Computed values

Formula; Symmetry; Functional; Calculated energy band gap [eV]
CuLiSe; F-43m; SG4; 0.45
CdBe4S2Se3; Imm2; HSE12s+SOC; 3.08
SbAs2P9; P1; mTASK; 0.00
Hf4Nb4MgIn; Cmmm; DFT-PBEsol; 0.00